* Cu3Au-type MnNi3: DFT (r2SCAN) unscreened plasma frequency 5.90 eV, root-mean-square Fermi velocity 5.79 ×10⁵ m/s, ρ0λ product 9.53 ×10⁻¹⁶ Ω m², current spin polarisation P 56 %
* ZrMoMn in No. 74: DFT (r2SCAN) unscreened plasma frequency 3.19 eV, root-mean-square Fermi velocity 3.10 ×10⁵ m/s, ρ0λ product 15.8 ×10⁻¹⁶ Ω m², minimum plasma frequency 2.33 eV, largest principal plasma frequency 3.65 eV, product of bulk resistivity and mean free path (ρ0λ) along the optimal axis 12.5 ×10⁻¹⁶ Ω m²
* SrMg9Au2 in No. 141: DFT (r2SCAN) unscreened plasma frequency 3.45 eV, root-mean-square Fermi velocity 4.76 ×10⁵ m/s, ρ0λ product 21.7 ×10⁻¹⁶ Ω m², minimum plasma frequency 2.50 eV, largest principal plasma frequency 3.83 eV, product of bulk resistivity and mean free path (ρ0λ) along the optimal axis 18.2 ×10⁻¹⁶ Ω m²
* ScCu2Zn2Ga2 in No. 12: DFT (r2SCAN) unscreened plasma frequency 5.12 eV, root-mean-square Fermi velocity 7.30 ×10⁵ m/s, ρ0λ product 14.4 ×10⁻¹⁶ Ω m², minimum plasma frequency 4.58 eV, largest principal plasma frequency 5.45 eV, product of bulk resistivity and mean free path (ρ0λ) along the optimal axis 12.7 ×10⁻¹⁶ Ω m²